Calculated properties

When MER-type SiO2 at 270 K and 1 bar (pure Kr) is calculated with VASP (PBE-D3), the activation barrier for intracrystalline diffusion is 6.91 RT and the log10 KH (KH in mmol/g/bar) is 1.15.

When LAU-type SiGeO4 at 235 K and 3 bar (Kr alone) is calculated with our DFT code (PBE-D4), the activation barrier for intracrystalline diffusion is 7.41 RT and the log10 KH (KH in mmol/g/bar) is 2.44.

When AlAsO4-LAU at T = 270 K and p = 1 bar (pure Kr) is calculated with VASP (PBE-D3), the activation barrier for intracrystalline diffusion is 5.72 RT and the log10 KH (KH in mmol/g/bar) is 1.02.